{"compound": "monoclinic BaFe2TiO6", "space_group": "#12", "method": "r²SCAN+U", "computed least direct gap [eV]": 2.71}
{"compound": "Cu2NiWO5", "space_group": "P-1", "method": "r²SCAN+U", "largest atomic moment [μB]": 1.70, "magnetisation [T]": 0.00, "lead of parallel spins over the best other order [meV per magnetic atom]": -3.8}
{"compound": "monoclinic HgZnAs4", "space_group": "#5", "method": "r²SCAN", "shear modulus [GPa]": 19, "Young's modulus [GPa]": 49}
{"compound": "trigonal Co2Al2S5", "space_group": "#164", "method": "r²SCAN+rVV10", "magnetic moment [μB per atom]": 0.00}
{"compound": "monoclinic Cu2Zn3S4", "space_group": "#5", "method": "r²SCAN+rVV10", "computed least direct gap [eV]": 0.87}
{"compound": "triclinic GdLuY2RuBr5", "space_group": "#1", "method": "r²SCAN", "shear modulus [GPa]": 15, "Young's modulus [GPa]": 36}
{"compound": "rhombohedral Cs8Pb7ZnO12", "space_group": "#146", "method": "r²SCAN+rVV10", "magnetic moment [μB per atom]": 0.00}
{"compound": "orthorhombic ScRhSn2", "space_group": "#64", "system": "spin-restricted", "method": "r²SCAN", "density [g/cm³]": 7.30, "cohesive energy [eV/atom]": 4.62, "states at Fermi level [per eV per atom]": 0.531}
{"compound": "rhombohedral RuCu3Si3", "space_group": "#146", "method": "r²SCAN", "volume [Å³ per atom]": 13.3}
{"compound": "ZrTaN3", "space_group": "Pnma", "method": "r²SCAN", "magnetic moment [μB per atom]": 0.00}
{"compound": "LiPaUO6", "space_group": "C2/m", "method": "r²SCAN", "density [g/cm³]": 8.67, "energy above competing phases [meV/atom]": 31, "cohesive energy [eV/atom]": 6.71}
{"compound": "beta-moly disilicide", "method": "HSE06", "computed least direct gap [eV]": 1.11}
{"compound": "monoclinic BiScO4", "space_group": "#13", "method": "r²SCAN", "density [g/cm³]": 6.97, "energy above competing phases [meV/atom]": 23, "cohesive energy [eV/atom]": 5.08}
{"compound": "monoclinic Nb4Rh3B6", "space_group": "#9", "method": "r²SCAN", "formation energy [eV per atom]": -0.65}
{"compound": "monoclinic Ag2ZnSiS4", "space_group": "#7", "method": "r²SCAN+rVV10", "magnetic moment [μB per atom]": 0.00}
{"compound": "rhombohedral Sr7LaTi2V6O24", "space_group": "#166", "method": "r²SCAN", "density [g/cm³]": 5.53, "energy above competing phases [meV/atom]": 3, "cohesive energy [eV/atom]": 6.23, "states at Fermi level [per eV per atom]": 0.33}
{"compound": "orthorhombic CaRu2O5", "space_group": "#62", "method": "r²SCAN", "formation energy [eV per atom]": -1.69}
{"compound": "monoclinic In6B", "space_group": "#6", "method": "r²SCAN", "magnetic moment [μB per atom]": 0.00}
{"compound": "Cs3SbTe4", "space_group": "I-43m", "system": "(110) surface", "method": "r²SCAN+rVV10", "remark": "may be polar", "surface energy [J/m²]": 0.34}
{"compound": "monoclinic Ge3S5", "space_group": "#15", "method": "r²SCAN+rVV10", "magnetic moment [μB per atom]": 0.00}
{"compound": "monoclinic Rb6Cu2Pd7S12", "space_group": "#10", "method": "r²SCAN+rVV10", "largest atomic moment [μB]": 0.36, "magnetisation [T]": 0.00, "lead of parallel spins over the best other order [meV per magnetic atom]": -14}
{"compound": "orthorhombic Ti4CrMnInSb(100) slab", "space_group": "#25", "method": "r²SCAN", "surface energy [J/m²]": 1.36}
{"compound": "triclinic MgCuZn3", "space_group": "#1", "method": "r²SCAN", "magnetic moment [μB per atom]": 0.00}
{"compound": "tetragonal KNiCoTe2", "space_group": "#119", "method": "r²SCAN+rVV10", "largest atomic moment [μB]": 1.87, "magnetisation [T]": 0.00, "size of the spin polarisation at Fermi level [%]": 0.00, "lead of parallel spins over the best other order [meV per magnetic atom]": -12}
{"compound": "triclinic C26H26O2N10S14", "space_group": "#2", "method": "HSE06+D3", "computed least direct gap [eV]": 0.33, "density [g/cm³]": 1.60, "energy above competing phases [meV/atom]": 292}
{"compound": "Ru2SiO6", "space_group": "P42/mnm", "method": "r²SCAN", "magnetic moment [μB per atom]": 0.00}
{"compound": "monoclinic HfTi2N4", "space_group": "#15", "method": "r²SCAN", "computed band gap [eV]": 0.73}
{"compound": "monoclinic MgZrAs2Se6", "space_group": "#14", "method": "r²SCAN+rVV10", "computed band gap [eV]": 1.30}
{"compound": "orthorhombic ZnPtS2", "space_group": "#58", "method": "r²SCAN+rVV10", "computed band gap [eV]": 1.60}
{"compound": "orthorhombic Re2Ru3Ir7", "space_group": "#38", "method": "r²SCAN", "density [g/cm³]": 19.91, "energy above competing phases [meV/atom]": 2, "cohesive energy [eV/atom]": 7.14, "states at Fermi level [per eV per atom]": 0.65}
{"compound": "monoclinic MgAl4V3B4O16", "space_group": "#11", "method": "r²SCAN+U", "largest atomic moment [μB]": 2.25, "magnetisation [T]": 0.00, "lead of parallel spins over the best other order [meV per magnetic atom]": -14}
{"compound": "tetragonal Cu2TaNiS4", "space_group": "#111", "method": "r²SCAN+rVV10", "volume [Å³ per atom]": 19.9}